Relaxed structures from a DFT study of Be on Si's site at the Si core of the basal 30° Shockley partial in SiC (P63mc)

They can include metastable forms and reference structures, such as a clean host or a free molecule. Learned potentials proposed many of the starting structures, and made any amorphous part.

The defect in the perfect supercell (BeC448Si447, charge -1, net moment 1 μB), relaxed in r2SCAN:
896
Lattice="18.6574 -20.1532 -1.5388 18.6574 20.1532 1.5388 0 0 12.3107" pbc="T T T"
Si 17.775 -17.642 0
C 17.769 -15.74 0
Si 15.994 -15.12 0
Si 21.322 -15.119 0
C 15.992 -13.228 0
C 21.323 -13.227 0
Si 14.216 -12.598 0
Si 19.546 -12.598 0
Si 24.876 -12.597 0
C 14.215 -10.702 0
C 19.546 -10.702 0
C 24.877 -10.701 0
Si 10.661 -10.078 0
Si 15.992 -10.079 0
Si 21.323 -10.079 0
Si 26.654 -10.078 0
C 10.661 -8.189 0
C 15.992 -8.189 0
C 21.323 -8.189 0
C 26.654 -8.189 0
Si 7.105 -7.557 0
Si 12.437 -7.558 0
Si 17.769 -7.559 0
Si 23.1 -7.559 0
Si 28.432 -7.558 0
C 7.106 -5.663 0
C 12.438 -5.663 0
C 17.769 -5.663 0
C 23.1 -5.663 0
C 28.43 -5.663 0
Si 5.325 -5.037 0
Si 10.659 -5.039 0
Si 15.992 -5.04 0
Si 21.323 -5.04 0
Si 26.655 -5.04 0
Si 31.989 -5.038 0
C 10.661 -3.151 0
C 15.992 -3.151 0
C 21.323 -3.151 0
C 26.654 -3.151 0
C 31.985 -3.151 0.001
C 5.335 -3.15 -0.004
Si 3.541 -2.508 -0.015
Si 8.882 -2.519 0
Si 14.214 -2.52 0
Si 19.546 -2.52 0
Si 24.878 -2.52 0
Si 30.212 -2.52 0
C 3.552 -0.621 -0.002
C 8.884 -0.625 0
C 14.215 -0.625 0
C 19.546 -0.625 0
C 24.877 -0.625 0
C 30.208 -0.625 0
C 35.542 -0.627 0
Si 0.019 -0.02 0.023
Si 5.323 -0.002 0.001
Si 10.659 -0.002 0
Si 15.992 -0.001 0
Si 21.323 -0.001 0
Si 26.655 -0.002 0
Si 31.99 -0.004 0.001
C 18.656 -18.264 1.543
Si 20.431 -17.641 1.535
C 15.104 -15.741 1.539
C 20.435 -15.74 1.539
Si 18.657 -15.12 1.539
C 13.327 -13.228 1.539
C 18.657 -13.227 1.539
C 23.988 -13.227 1.539
Si 16.881 -12.598 1.539
Si 22.211 -12.598 1.539
C 11.55 -10.702 1.539
C 16.88 -10.702 1.539
C 22.211 -10.701 1.539
Si 13.326 -10.079 1.539
Si 18.657 -10.079 1.539
Si 23.988 -10.078 1.539
C 7.995 -8.189 1.539
C 13.326 -8.189 1.539
C 18.657 -8.189 1.539
C 23.988 -8.189 1.539
C 29.319 -8.189 1.539
Si 9.771 -7.558 1.539
Si 15.103 -7.559 1.539
Si 20.434 -7.559 1.539
Si 25.766 -7.558 1.539
C 9.772 -5.663 1.539
C 15.103 -5.663 1.539
C 20.434 -5.663 1.539
C 25.765 -5.663 1.539
C 31.096 -5.663 1.539
Si 7.992 -5.039 1.539
Si 13.326 -5.04 1.539
Si 18.657 -5.04 1.539
Si 23.989 -5.04 1.539
Si 29.322 -5.039 1.539
C 7.994 -3.15 1.539
C 13.326 -3.151 1.539
C 18.657 -3.151 1.539
C 23.988 -3.151 1.539
C 29.319 -3.151 1.539
Si 6.212 -2.518 1.539
Si 11.548 -2.52 1.539
Si 16.88 -2.52 1.539
Si 22.212 -2.52 1.539
Si 27.545 -2.52 1.539
Si 32.885 -2.521 1.539
C 0.888 -0.621 1.539
C 6.217 -0.624 1.539
C 11.55 -0.625 1.539
C 16.881 -0.625 1.539
C 22.211 -0.625 1.539
C 27.543 -0.625 1.539
C 32.875 -0.626 1.539
Si 2.63 -0.023 1.539
Si 7.992 -0.002 1.539
Si 13.325 -0.001 1.539
Si 18.657 -0.001 1.539
Si 23.989 -0.002 1.539
Si 29.322 -0.003 1.539
Si 34.661 -0.01 1.539
C 2.669 1.885 1.539
C 7.996 1.888 1.539
C 13.327 1.887 1.539
C 18.657 1.887 1.539
C 23.988 1.887 1.539
C 29.32 1.887 1.539
C 34.651 1.886 1.539
Si 4.436 2.515 1.539
Si 9.771 2.518 1.539
Si 15.103 2.519 1.539
Si 20.434 2.519 1.539
Si 25.766 2.518 1.539
Si 31.099 2.516 1.539
C 4.443 4.414 1.539
C 9.773 4.413 1.539
C 15.104 4.413 1.539
C 20.434 4.412 1.539
C 25.765 4.413 1.539
C 31.096 4.413 1.539
Si 7.995 5.036 1.539
Si 13.326 5.037 1.539
Si 18.657 5.038 1.539
Si 23.988 5.037 1.539
Si 29.32 5.036 1.539
C 7.996 6.926 1.539
C 13.327 6.925 1.539
C 18.657 6.925 1.539
C 23.988 6.925 1.539
C 29.319 6.925 1.539
Si 11.55 7.557 1.539
Si 16.88 7.558 1.539
Si 22.211 7.558 1.539
Si 27.542 7.556 1.539
C 11.55 9.451 1.539
C 16.88 9.45 1.539
C 22.21 9.451 1.539
C 27.542 9.451 1.539
Si 13.328 10.077 1.539
Si 18.657 10.079 1.539
Si 23.987 10.075 1.538
C 13.327 11.964 1.539
C 18.656 11.962 1.539
C 23.987 11.962 1.538
Si 15.106 12.599 1.539
Si 20.43 12.6 1.538
C 15.104 14.49 1.539
C 20.43 14.487 1.537
Si 18.657 15.154 1.546
C 18.663 17.002 1.535
Si 16.914 17.625 1.544
Si 17.772 -17.639 3.075
C 17.768 -15.739 3.079
Si 15.993 -15.119 3.078
Si 21.321 -15.119 3.077
C 15.992 -13.227 3.078
C 21.323 -13.227 3.078
Si 14.216 -12.598 3.078
Si 19.546 -12.598 3.077
Si 24.876 -12.597 3.078
C 14.215 -10.702 3.078
C 19.546 -10.701 3.078
C 24.877 -10.701 3.078
Si 10.661 -10.078 3.078
Si 15.992 -10.079 3.078
Si 21.323 -10.079 3.078
Si 26.654 -10.078 3.078
C 10.661 -8.189 3.078
C 15.992 -8.189 3.078
C 21.323 -8.189 3.078
C 26.654 -8.189 3.078
Si 7.105 -7.557 3.078
Si 12.437 -7.558 3.078
Si 17.769 -7.559 3.078
Si 23.1 -7.559 3.078
Si 28.432 -7.558 3.078
C 7.106 -5.663 3.078
C 12.438 -5.663 3.078
C 17.769 -5.663 3.078
C 23.1 -5.663 3.078
C 28.431 -5.663 3.078
Si 5.325 -5.037 3.078
Si 10.659 -5.039 3.078
Si 15.992 -5.04 3.078
Si 21.323 -5.04 3.078
Si 26.655 -5.04 3.078
Si 31.989 -5.038 3.077
C 10.661 -3.151 3.078
C 15.992 -3.151 3.078
C 21.323 -3.151 3.078
C 26.654 -3.151 3.078
C 31.985 -3.151 3.077
C 5.335 -3.15 3.082
Si 3.541 -2.508 3.093
Si 8.882 -2.519 3.078
Si 14.214 -2.52 3.078
Si 19.546 -2.52 3.078
Si 24.878 -2.52 3.078
Si 30.212 -2.52 3.077
C 3.552 -0.621 3.08
C 8.884 -0.625 3.078
C 14.215 -0.625 3.078
C 19.546 -0.625 3.078
C 24.877 -0.625 3.078
C 30.208 -0.625 3.078
C 35.542 -0.627 3.078
Si 0.019 -0.02 3.055
Si 5.323 -0.002 3.077
Si 10.659 -0.002 3.078
Si 15.992 -0.001 3.078
Si 21.323 -0.001 3.078
Si 26.655 -0.002 3.078
Si 31.99 -0.004 3.077
C 5.331 1.888 3.078
C 10.661 1.887 3.078
C 15.992 1.887 3.078
C 21.323 1.887 3.078
C 26.654 1.887 3.078
C 31.985 1.887 3.078
Si 7.104 2.518 3.078
Si 12.437 2.519 3.078
Si 17.769 2.519 3.078
Si 23.1 2.518 3.078
Si 28.433 2.517 3.078
Si 33.766 2.514 3.077
C 7.108 4.413 3.078
C 12.438 4.413 3.078
C 17.769 4.413 3.078
C 23.1 4.413 3.078
C 28.431 4.413 3.078
Si 5.329 5.035 3.077
Si 10.661 5.037 3.078
Si 15.992 5.038 3.078
Si 21.323 5.037 3.078
Si 26.654 5.037 3.078
Si 31.986 5.035 3.078
C 10.661 6.926 3.078
C 15.992 6.925 3.078
C 21.323 6.925 3.078
C 26.653 6.925 3.078
Si 8.884 7.557 3.078
Si 14.215 7.558 3.078
Si 19.545 7.558 3.078
Si 24.876 7.557 3.078
Si 30.208 7.556 3.078
C 19.545 9.45 3.078
C 8.885 9.452 3.078
C 14.215 9.451 3.078
C 24.876 9.451 3.078
Si 10.662 10.076 3.078
Si 15.993 10.079 3.078
Si 21.321 10.078 3.078
Si 26.652 10.076 3.078
C 15.993 11.964 3.078
C 21.321 11.963 3.078
Si 12.441 12.597 3.078
Si 17.771 12.606 3.078
Si 23.097 12.592 3.078
C 17.77 14.491 3.078
C 23.103 14.483 3.078
Si 16 15.119 3.078
Si 21.305 15.105 3.078
C 15.996 17.002 3.078
C 21.462 16.954 3.078
Be 19.332 17.712 3.078
C 18.657 -18.265 4.617
Si 20.433 -17.637 4.615
C 15.104 -15.74 4.617
C 20.434 -15.739 4.617
Si 18.657 -15.119 4.616
C 13.327 -13.228 4.617
C 18.657 -13.227 4.617
C 23.988 -13.227 4.617
Si 16.881 -12.598 4.616
Si 22.211 -12.598 4.616
C 11.55 -10.702 4.617
C 16.88 -10.702 4.617
C 22.211 -10.701 4.617
Si 13.326 -10.079 4.617
Si 18.657 -10.079 4.617
Si 23.988 -10.078 4.617
C 7.995 -8.189 4.617
C 13.326 -8.189 4.617
C 18.657 -8.189 4.617
C 23.988 -8.189 4.617
C 29.319 -8.189 4.616
Si 9.771 -7.558 4.617
Si 15.103 -7.559 4.617
Si 20.434 -7.559 4.617
Si 25.766 -7.558 4.617
C 9.772 -5.663 4.617
C 15.103 -5.663 4.617
C 20.434 -5.663 4.617
C 25.765 -5.663 4.617
C 31.096 -5.663 4.616
Si 7.993 -5.039 4.617
Si 13.326 -5.04 4.617
Si 18.657 -5.04 4.617
Si 23.989 -5.04 4.617
Si 29.322 -5.039 4.616
C 7.997 -3.151 4.617
C 13.326 -3.151 4.617
C 18.657 -3.151 4.617
C 23.988 -3.151 4.617
C 29.319 -3.151 4.616
Si 6.217 -2.518 4.62
Si 11.548 -2.52 4.617
Si 16.88 -2.52 4.617
Si 22.212 -2.52 4.616
Si 27.544 -2.52 4.616
Si 32.88 -2.521 4.615
C 0.889 -0.624 4.617
C 6.219 -0.624 4.617
C 11.55 -0.625 4.617
C 16.881 -0.625 4.617
C 22.211 -0.625 4.617
C 27.543 -0.625 4.617
C 32.874 -0.625 4.616
Si 2.658 -0.004 4.615
Si 7.993 -0.001 4.617
Si 13.326 -0.001 4.617
Si 18.657 -0.001 4.617
Si 23.989 -0.002 4.617
Si 29.322 -0.003 4.616
Si 34.658 -0.007 4.611
C 2.665 1.889 4.617
C 7.996 1.888 4.617
C 13.327 1.887 4.617
C 18.657 1.887 4.617
C 23.988 1.887 4.617
C 29.319 1.887 4.616
C 34.65 1.887 4.617
Si 4.439 2.517 4.616
Si 9.771 2.518 4.617
Si 15.103 2.519 4.617
Si 20.434 2.519 4.617
Si 25.766 2.518 4.616
Si 31.099 2.516 4.616
C 4.442 4.414 4.617
C 9.773 4.413 4.617
C 15.104 4.413 4.617
C 20.434 4.412 4.617
C 25.765 4.413 4.617
C 31.096 4.413 4.617
Si 7.995 5.036 4.617
Si 13.326 5.037 4.617
Si 18.657 5.038 4.617
Si 23.988 5.037 4.617
Si 29.32 5.036 4.617
C 7.996 6.926 4.617
C 13.327 6.925 4.617
C 18.657 6.925 4.617
C 23.988 6.925 4.617
C 29.319 6.925 4.617
Si 11.55 7.557 4.617
Si 16.88 7.558 4.616
Si 22.211 7.558 4.617
Si 27.542 7.556 4.617
C 11.55 9.451 4.617
C 16.88 9.45 4.617
C 22.21 9.451 4.617
C 27.541 9.451 4.617
Si 13.328 10.077 4.616
Si 18.657 10.079 4.616
Si 23.987 10.075 4.617
C 13.327 11.964 4.617
C 18.656 11.962 4.617
C 23.987 11.962 4.617
Si 15.106 12.599 4.616
Si 20.43 12.6 4.617
C 15.104 14.49 4.616
C 20.43 14.488 4.619
Si 18.657 15.154 4.609
C 18.663 17.002 4.62
Si 16.914 17.625 4.612
Si 19.53 17.629 6.124
Si 17.771 -17.638 6.155
C 17.769 -15.74 6.155
Si 15.993 -15.119 6.155
Si 21.321 -15.118 6.155
C 15.992 -13.228 6.155
C 21.323 -13.227 6.155
Si 14.216 -12.598 6.155
Si 19.546 -12.598 6.155
Si 24.876 -12.597 6.155
C 14.215 -10.702 6.155
C 19.546 -10.701 6.155
C 24.877 -10.701 6.155
Si 10.661 -10.078 6.155
Si 15.992 -10.079 6.155
Si 21.323 -10.079 6.155
Si 26.654 -10.078 6.155
C 10.661 -8.189 6.155
C 15.992 -8.189 6.155
C 21.323 -8.189 6.155
C 26.654 -8.189 6.155
Si 7.105 -7.557 6.155
Si 12.437 -7.558 6.155
Si 17.769 -7.559 6.155
Si 23.1 -7.558 6.155
Si 28.432 -7.558 6.155
C 7.107 -5.663 6.156
C 12.438 -5.663 6.155
C 17.769 -5.663 6.155
C 23.1 -5.663 6.155
C 28.43 -5.663 6.155
Si 5.327 -5.038 6.155
Si 10.66 -5.04 6.155
Si 15.992 -5.04 6.155
Si 21.323 -5.04 6.155
Si 26.655 -5.039 6.155
Si 31.988 -5.038 6.155
C 10.662 -3.151 6.156
C 15.992 -3.151 6.155
C 21.323 -3.151 6.155
C 26.654 -3.151 6.155
C 31.983 -3.151 6.155
C 5.33 -3.15 6.157
Si 3.547 -2.519 6.155
Si 8.883 -2.519 6.156
Si 14.214 -2.52 6.155
Si 19.546 -2.52 6.155
Si 24.878 -2.52 6.155
Si 30.21 -2.52 6.155
C 3.554 -0.624 6.156
C 8.885 -0.625 6.155
C 14.215 -0.625 6.155
C 19.546 -0.625 6.155
C 24.877 -0.625 6.155
C 30.208 -0.625 6.155
C 35.539 -0.626 6.155
Si 0.003 -0.006 6.15
Si 5.327 -0.002 6.155
Si 10.66 -0.001 6.155
Si 15.992 -0.001 6.155
Si 21.323 -0.001 6.155
Si 26.655 -0.002 6.155
Si 31.989 -0.004 6.154
C 5.331 1.888 6.155
C 10.661 1.887 6.155
C 15.992 1.887 6.155
C 21.323 1.887 6.155
C 26.654 1.887 6.155
C 31.985 1.887 6.155
Si 7.105 2.518 6.155
Si 12.437 2.519 6.155
Si 17.769 2.519 6.155
Si 23.1 2.518 6.155
Si 28.432 2.517 6.155
Si 33.764 2.515 6.154
C 7.108 4.413 6.155
C 12.438 4.413 6.155
C 17.769 4.413 6.155
C 23.1 4.413 6.155
C 28.431 4.413 6.155
Si 5.329 5.036 6.155
Si 10.661 5.037 6.155
Si 15.992 5.038 6.155
Si 21.323 5.037 6.155
Si 26.654 5.037 6.155
Si 31.986 5.035 6.155
C 10.661 6.926 6.155
C 15.992 6.925 6.155
C 21.323 6.925 6.155
C 26.653 6.925 6.155
Si 8.884 7.557 6.155
Si 14.215 7.558 6.155
Si 19.545 7.558 6.155
Si 24.876 7.557 6.155
Si 30.208 7.556 6.155
C 8.885 9.452 6.155
C 14.215 9.451 6.155
C 19.545 9.45 6.155
C 24.876 9.451 6.156
Si 10.662 10.076 6.155
Si 15.993 10.078 6.155
Si 21.321 10.078 6.155
Si 26.652 10.076 6.155
C 15.992 11.963 6.155
C 21.322 11.963 6.155
Si 12.44 12.597 6.155
Si 17.77 12.602 6.155
Si 23.096 12.597 6.155
C 17.77 14.486 6.154
C 23.099 14.49 6.156
Si 15.999 15.117 6.154
Si 21.318 15.119 6.152
C 15.991 17.003 6.155
C 21.32 17.003 6.16
C 18.657 -18.265 7.694
Si 20.433 -17.637 7.695
C 15.104 -15.74 7.694
C 20.434 -15.739 7.694
Si 18.657 -15.118 7.694
C 13.327 -13.228 7.694
C 18.657 -13.227 7.694
C 23.988 -13.227 7.694
Si 16.881 -12.598 7.694
Si 22.211 -12.598 7.694
C 11.55 -10.702 7.694
C 16.88 -10.702 7.694
C 22.211 -10.701 7.694
Si 13.326 -10.079 7.694
Si 18.657 -10.079 7.694
Si 23.988 -10.078 7.694
C 7.995 -8.189 7.694
C 13.326 -8.189 7.694
C 18.657 -8.189 7.694
C 23.988 -8.189 7.694
C 29.319 -8.189 7.694
Si 9.771 -7.558 7.694
Si 15.103 -7.559 7.694
Si 20.434 -7.559 7.694
Si 25.766 -7.558 7.694
C 9.772 -5.663 7.694
C 15.103 -5.663 7.694
C 20.434 -5.663 7.694
C 25.765 -5.663 7.694
C 31.096 -5.663 7.694
Si 7.994 -5.039 7.694
Si 13.326 -5.04 7.694
Si 18.657 -5.04 7.694
Si 23.989 -5.04 7.694
Si 29.321 -5.039 7.694
C 7.996 -3.15 7.694
C 13.327 -3.151 7.694
C 18.657 -3.151 7.694
C 23.988 -3.151 7.694
C 29.318 -3.151 7.694
Si 6.216 -2.519 7.694
Si 11.549 -2.52 7.694
Si 16.88 -2.52 7.694
Si 22.212 -2.52 7.694
Si 27.544 -2.52 7.694
Si 32.877 -2.521 7.694
C 0.888 -0.624 7.694
C 6.219 -0.624 7.694
C 11.55 -0.625 7.694
C 16.881 -0.625 7.694
C 22.211 -0.625 7.694
C 27.542 -0.625 7.694
C 32.873 -0.625 7.694
Si 2.662 -0.003 7.694
Si 7.994 -0.002 7.694
Si 13.326 -0.001 7.694
Si 18.657 -0.001 7.694
Si 23.989 -0.002 7.694
Si 29.322 -0.002 7.694
Si 34.655 -0.005 7.694
C 2.665 1.888 7.694
C 7.996 1.888 7.694
C 13.327 1.887 7.694
C 18.657 1.887 7.694
C 23.988 1.887 7.694
C 29.319 1.887 7.694
C 34.65 1.887 7.694
Si 4.44 2.517 7.694
Si 9.771 2.518 7.694
Si 15.103 2.519 7.694
Si 20.434 2.519 7.694
Si 25.766 2.518 7.694
Si 31.099 2.516 7.694
C 4.442 4.414 7.694
C 9.773 4.413 7.694
C 15.104 4.413 7.694
C 20.434 4.413 7.694
C 25.765 4.413 7.694
C 31.096 4.413 7.694
Si 7.995 5.037 7.694
Si 13.326 5.037 7.694
Si 18.657 5.038 7.694
Si 23.988 5.037 7.694
Si 29.32 5.036 7.694
C 7.996 6.926 7.694
C 13.327 6.925 7.694
C 18.657 6.925 7.694
C 23.988 6.925 7.694
C 29.319 6.925 7.694
Si 11.55 7.557 7.694
Si 16.881 7.558 7.694
Si 22.211 7.558 7.694
Si 27.542 7.557 7.694
C 11.55 9.451 7.694
C 16.88 9.451 7.694
C 22.211 9.451 7.694
C 27.542 9.451 7.694
Si 13.328 10.077 7.694
Si 18.657 10.078 7.694
Si 23.987 10.077 7.694
C 13.327 11.964 7.694
C 18.657 11.963 7.694
C 23.987 11.964 7.694
Si 15.106 12.598 7.694
Si 20.432 12.599 7.694
C 15.104 14.489 7.694
C 20.434 14.49 7.694
Si 18.655 15.12 7.69
C 18.662 17.005 7.696
Si 16.886 17.63 7.691
Si 17.772 -17.639 9.236
C 17.768 -15.739 9.232
Si 15.993 -15.119 9.233
Si 21.321 -15.119 9.234
C 15.992 -13.227 9.233
C 21.323 -13.227 9.233
Si 14.216 -12.598 9.233
Si 19.546 -12.598 9.233
Si 24.876 -12.597 9.233
C 14.215 -10.702 9.233
C 19.546 -10.701 9.233
C 24.877 -10.701 9.233
Si 10.661 -10.078 9.233
Si 15.992 -10.079 9.233
Si 21.323 -10.079 9.233
Si 26.654 -10.078 9.233
C 10.661 -8.189 9.233
C 15.992 -8.189 9.233
C 21.323 -8.189 9.233
C 26.654 -8.189 9.233
Si 7.105 -7.557 9.233
Si 12.437 -7.559 9.233
Si 17.769 -7.559 9.233
Si 23.1 -7.559 9.233
Si 28.432 -7.558 9.233
C 7.107 -5.663 9.233
C 12.438 -5.663 9.233
C 17.769 -5.663 9.233
C 23.1 -5.663 9.233
C 28.43 -5.663 9.233
Si 5.327 -5.038 9.233
Si 10.66 -5.04 9.233
Si 15.992 -5.04 9.233
Si 21.323 -5.04 9.233
Si 26.655 -5.04 9.233
Si 31.988 -5.038 9.233
C 10.662 -3.151 9.233
C 15.992 -3.151 9.233
C 21.323 -3.151 9.233
C 26.654 -3.151 9.233
C 31.983 -3.151 9.233
C 5.33 -3.15 9.232
Si 3.547 -2.519 9.233
Si 8.883 -2.519 9.232
Si 14.214 -2.52 9.233
Si 19.546 -2.52 9.233
Si 24.878 -2.52 9.233
Si 30.21 -2.52 9.233
C 3.554 -0.624 9.232
C 8.885 -0.625 9.233
C 14.215 -0.625 9.233
C 19.546 -0.625 9.233
C 24.877 -0.625 9.233
C 30.208 -0.625 9.233
C 35.539 -0.626 9.233
Si 0.003 -0.006 9.238
Si 5.327 -0.002 9.233
Si 10.66 -0.001 9.233
Si 15.992 -0.001 9.233
Si 21.323 -0.001 9.233
Si 26.655 -0.002 9.233
Si 31.989 -0.004 9.234
C 5.331 1.888 9.233
C 10.661 1.887 9.233
C 15.992 1.887 9.233
C 21.323 1.887 9.233
C 26.654 1.887 9.233
C 31.985 1.887 9.233
Si 7.105 2.518 9.233
Si 12.437 2.519 9.233
Si 17.769 2.519 9.233
Si 23.1 2.518 9.233
Si 28.432 2.517 9.233
Si 33.764 2.515 9.234
C 7.108 4.413 9.233
C 12.438 4.413 9.233
C 17.769 4.413 9.233
C 23.1 4.413 9.233
C 28.431 4.413 9.233
Si 5.329 5.036 9.233
Si 10.661 5.037 9.233
Si 15.992 5.038 9.233
Si 21.323 5.037 9.233
Si 26.654 5.037 9.233
Si 31.986 5.035 9.233
C 10.661 6.926 9.233
C 15.992 6.925 9.233
C 21.323 6.925 9.233
C 26.653 6.925 9.233
Si 8.884 7.557 9.233
Si 14.215 7.558 9.233
Si 19.546 7.558 9.233
Si 24.876 7.557 9.233
Si 30.208 7.556 9.233
C 8.885 9.452 9.233
C 14.215 9.451 9.233
C 19.546 9.45 9.233
C 24.876 9.451 9.233
Si 10.662 10.076 9.233
Si 15.993 10.078 9.233
Si 21.322 10.078 9.233
Si 26.652 10.076 9.233
C 15.992 11.963 9.233
C 21.322 11.964 9.233
Si 12.44 12.596 9.233
Si 17.77 12.599 9.233
Si 23.097 12.597 9.233
C 17.77 14.49 9.233
C 23.099 14.49 9.233
Si 15.995 15.115 9.233
Si 21.319 15.117 9.233
C 15.992 17.002 9.233
C 21.323 17.003 9.233
Si 19.541 17.632 9.233
C 18.656 -18.264 10.768
Si 20.431 -17.641 10.776
C 15.104 -15.741 10.772
C 20.435 -15.74 10.772
Si 18.657 -15.12 10.772
C 13.327 -13.228 10.772
C 18.657 -13.227 10.772
C 23.988 -13.227 10.772
Si 16.881 -12.598 10.772
Si 22.211 -12.598 10.772
C 11.55 -10.702 10.772
C 16.88 -10.702 10.772
C 22.211 -10.701 10.772
Si 13.326 -10.079 10.772
Si 18.657 -10.079 10.772
Si 23.988 -10.078 10.772
C 7.995 -8.189 10.772
C 13.326 -8.189 10.772
C 18.657 -8.189 10.772
C 23.988 -8.189 10.772
C 29.319 -8.189 10.772
Si 9.771 -7.558 10.772
Si 15.103 -7.559 10.772
Si 20.434 -7.559 10.772
Si 25.766 -7.558 10.772
C 9.772 -5.663 10.772
C 15.103 -5.663 10.772
C 20.434 -5.663 10.772
C 25.765 -5.663 10.772
C 31.096 -5.663 10.772
Si 7.993 -5.039 10.772
Si 13.326 -5.04 10.772
Si 18.657 -5.04 10.772
Si 23.989 -5.04 10.772
Si 29.322 -5.039 10.772
C 7.997 -3.151 10.771
C 13.326 -3.151 10.772
C 18.657 -3.151 10.772
C 23.988 -3.151 10.772
C 29.319 -3.151 10.772
Si 6.217 -2.518 10.768
Si 11.548 -2.52 10.772
Si 16.88 -2.52 10.772
Si 22.212 -2.52 10.772
Si 27.544 -2.52 10.772
Si 32.88 -2.521 10.773
C 0.889 -0.624 10.771
C 6.219 -0.624 10.772
C 11.55 -0.625 10.772
C 16.881 -0.625 10.772
C 22.211 -0.625 10.772
C 27.543 -0.625 10.772
C 32.874 -0.625 10.772
Si 2.658 -0.004 10.773
Si 7.993 -0.001 10.772
Si 13.326 -0.001 10.772
Si 18.657 -0.001 10.772
Si 23.989 -0.002 10.772
Si 29.322 -0.003 10.772
Si 34.658 -0.007 10.777
C 2.665 1.889 10.771
C 7.996 1.888 10.772
C 13.327 1.887 10.772
C 18.657 1.887 10.772
C 23.988 1.887 10.772
C 29.319 1.887 10.772
C 34.65 1.887 10.771
Si 4.439 2.517 10.773
Si 9.771 2.518 10.772
Si 15.103 2.519 10.772
Si 20.434 2.519 10.772
Si 25.766 2.518 10.772
Si 31.099 2.516 10.772
C 4.442 4.414 10.772
C 9.773 4.413 10.772
C 15.104 4.413 10.772
C 20.434 4.413 10.772
C 25.765 4.413 10.772
C 31.096 4.413 10.772
Si 7.995 5.036 10.772
Si 13.326 5.037 10.772
Si 18.657 5.038 10.772
Si 23.988 5.037 10.772
Si 29.32 5.036 10.772
C 7.996 6.926 10.772
C 13.327 6.925 10.772
C 18.657 6.925 10.772
C 23.988 6.925 10.772
C 29.319 6.925 10.772
Si 11.55 7.557 10.772
Si 16.881 7.558 10.772
Si 22.211 7.558 10.772
Si 27.542 7.557 10.772
C 11.55 9.451 10.772
C 16.88 9.451 10.772
C 22.211 9.451 10.772
C 27.542 9.451 10.772
Si 13.328 10.077 10.772
Si 18.657 10.078 10.772
Si 23.987 10.077 10.772
C 13.327 11.964 10.772
C 18.657 11.963 10.772
C 23.987 11.964 10.772
Si 15.106 12.598 10.772
Si 20.432 12.599 10.772
C 15.104 14.489 10.772
C 20.434 14.49 10.772
Si 18.655 15.12 10.776
C 18.662 17.005 10.77
Si 16.886 17.63 10.775
C 5.331 1.888 12.311
C 10.661 1.887 12.311
C 15.992 1.887 12.311
C 21.323 1.887 12.311
C 26.654 1.887 12.311
C 31.985 1.887 12.311
Si 7.104 2.518 12.311
Si 12.437 2.519 12.311
Si 17.769 2.519 12.311
Si 23.1 2.518 12.311
Si 28.433 2.517 12.311
Si 33.766 2.514 12.312
C 7.108 4.413 12.311
C 12.438 4.413 12.311
C 17.769 4.413 12.311
C 23.1 4.413 12.311
C 28.431 4.413 12.311
Si 5.329 5.035 12.311
Si 10.661 5.037 12.311
Si 15.992 5.038 12.311
Si 21.323 5.037 12.311
Si 26.654 5.037 12.311
Si 31.986 5.035 12.311
C 10.661 6.926 12.311
C 15.992 6.925 12.311
C 21.323 6.925 12.311
C 26.653 6.925 12.311
Si 8.884 7.557 12.311
Si 14.215 7.558 12.311
Si 19.545 7.558 12.311
Si 24.876 7.557 12.31
Si 30.208 7.556 12.311
C 8.885 9.452 12.311
C 14.215 9.451 12.311
C 19.545 9.45 12.311
C 24.876 9.451 12.31
Si 10.662 10.076 12.311
Si 15.993 10.078 12.311
Si 21.321 10.078 12.311
Si 26.652 10.076 12.311
C 15.992 11.963 12.311
C 21.322 11.963 12.311
Si 12.44 12.597 12.311
Si 17.77 12.602 12.312
Si 23.096 12.597 12.311
C 17.77 14.486 12.312
C 23.099 14.49 12.31
Si 15.999 15.117 12.312
Si 21.318 15.119 12.314
C 15.991 17.003 12.311
C 21.32 17.003 12.306
Si 19.53 17.629 12.342
